LaAu4In in F-43m
functional: r²SCAN+D3(BJ)
remark: doubtful: it includes the strain energy of another functional's geometry
heat of formation: -0.52 eV per atom

CdPbSe₂ in R3m
functional: rev-vdW-DF2
heat of formation: -0.44 eV per atom